YAu3O6 (P21/c) / r²SCAN / density 9.83 g/cm³ / energy above competing phases -71 meV/atom / cohesive energy 4.33 eV/atom
YCrSbO6 (Cc) / r²SCAN+U / density 5.41 g/cm³ / energy above competing phases 43 meV/atom
Mn2CoGa (Cmcm) / r²SCAN / density 7.58 g/cm³ / energy above competing phases -48 meV/atom / cohesive energy 3.78 eV/atom / states at Fermi level 0.40 per eV per atom
AgAu6Zn2Al (P21) / r²SCAN+rVV10 / density 14.68 g/cm³ / energy above competing phases 38 meV/atom / cohesive energy 3.49 eV/atom / states at Fermi level 0.24 per eV per atom
Y2Mg4C3Se (P-1) / r²SCAN / density 3.43 g/cm³ / energy above competing phases 65 meV/atom / cohesive energy 4.55 eV/atom / states at Fermi level 0.26 per eV per atom
FeNi2Si3 (Pnma) / r²SCAN / density 6.02 g/cm³ / energy above competing phases 39 meV/atom / cohesive energy 5.04 eV/atom / states at Fermi level 0.26 per eV per atom
Au2VSb (Pmmn) / r²SCAN+rVV10 / density 12.55 g/cm³ / energy above competing phases 12 meV/atom / cohesive energy 3.97 eV/atom / states at Fermi level 0.35 per eV per atom
Ca2Pt2O5 (P21/m) / r²SCAN / density 8.20 g/cm³ / cohesive energy 5.10 eV/atom
LiCrO2 (Fd-3m) / r²SCAN+U / density 4.34 g/cm³
VNiSi2 (Pnnm) / r²SCAN / density 5.68 g/cm³ / energy above competing phases 55 meV/atom / cohesive energy 5.13 eV/atom / states at Fermi level 0.42 per eV per atom
Co2Be (I4/mcm) / PBEsol / density 7.66 g/cm³ / energy above competing phases 81 meV/atom / states at Fermi level 1.00 per eV per atom
ordered AlTe0.5Se0.5 (P63mc) / r²SCAN+rVV10 / density 3.85 g/cm³ / energy above competing phases 49 meV/atom / cohesive energy 3.77 eV/atom
CrTaO4 (Pmmm) / r²SCAN / density 7.55 g/cm³ / energy above competing phases 175 meV/atom / cohesive energy 6.46 eV/atom / states at Fermi level 0.22 per eV per atom
CrHf3N5 (P-1) / r²SCAN / density 10.05 g/cm³ / energy above competing phases 131 meV/atom / cohesive energy 6.69 eV/atom
Nb4Mo9N14 (P63/m) / r²SCAN / density 8.35 g/cm³ / energy above competing phases 39 meV/atom / cohesive energy 6.07 eV/atom / states at Fermi level 0.17 per eV per atom
C3Sb5As (P-3) / r²SCAN+rVV10 / density 5.86 g/cm³ / energy above competing phases 18 meV/atom / states at Fermi level 0.07 per eV per atom
AuAlWO6 (C2/m) / r²SCAN+rVV10 / density 7.58 g/cm³ / energy above competing phases 17 meV/atom / cohesive energy 5.68 eV/atom
Mg3Ru2In5 (P4/mmm) / r²SCAN / density 6.52 g/cm³ / energy above competing phases 149 meV/atom / cohesive energy 3.01 eV/atom / states at Fermi level 0.35 per eV per atom
Mn2FeAl (Imm2) / r²SCAN / density 6.18 g/cm³ / energy above competing phases 25 meV/atom / cohesive energy 3.84 eV/atom / states at Fermi level 0.42 per eV per atom
MoO3 (Cmcm), spin polarization neglected / r²SCAN+rVV10 / density 4.23 g/cm³ / cohesive energy 5.71 eV/atom [experiment: MoO3 (Pnma): density = 4.7 g/cm³ (298 K); MoO3 (orthorhombic, Pnma): cohesive energy = 2136 kJ/mol (atomization energy at 0 K)]
Ag2MnSe3S (P3m1) / r²SCAN+rVV10 / density 6.18 g/cm³ / energy above competing phases 72 meV/atom / cohesive energy 3.31 eV/atom / states at Fermi level 0.24 per eV per atom
GeTeS (P21/c) / r²SCAN+rVV10 / density 4.38 g/cm³ / energy above competing phases 2 meV/atom / cohesive energy 3.43 eV/atom [experiment: GeTeS (β): density = 4.7 g/cm³ (after shock compression)]
Ru3Au5 (Pmmn) / r²SCAN / density 16.66 g/cm³ / energy above competing phases 47 meV/atom / cohesive energy 4.45 eV/atom / states at Fermi level 0.53 per eV per atom
CoAl2Se4 (P21/c) / r²SCAN+rVV10 / density 4.51 g/cm³ / energy above competing phases 10 meV/atom / cohesive energy 4.11 eV/atom
Ta3Si (Pnma) / r²SCAN / density 14.15 g/cm³ / cohesive energy 7.62 eV/atom / states at Fermi level 0.348 per eV per atom [experiment: Ta3Si (PTi3 type, P42/n): density = 14.11 g/cm³]
Sb2B4O8(C2O4) (P21/c) / r²SCAN+rVV10 / density 3.58 g/cm³ / energy above competing phases 121 meV/atom / cohesive energy 5.88 eV/atom
AlPO4 (I41/a), spin polarization neglected / r²SCAN / density 3.05 g/cm³ / cohesive energy 5.72 eV/atom [experiment: AlPO4 (berlinite, P3121): density = 2.56 g/cm³]
Ag2ScRuO5 (P-1) / r²SCAN / density 6.26 g/cm³ / energy above competing phases 60 meV/atom / cohesive energy 4.86 eV/atom
BaMn3S4 (Pma2) / r²SCAN / density 3.53 g/cm³ / cohesive energy 4.35 eV/atom
Bi2ZnZrO6 (P21/c) / r²SCAN+rVV10 / density 8.59 g/cm³ / energy above competing phases 74 meV/atom / cohesive energy 5.06 eV/atom
LaTiVO6 (P-1) / r²SCAN / density 4.37 g/cm³ / energy above competing phases 101 meV/atom / cohesive energy 6.57 eV/atom
cuprostibite (Cu2Sb) / r²SCAN+rVV10 / density 8.66 g/cm³ / cohesive energy 3.66 eV/atom / states at Fermi level 0.264 per eV per atom [experiment: density = 8.42 g/cm³ (cuprostibite, calculated from cell, natural mineral, X-ray)]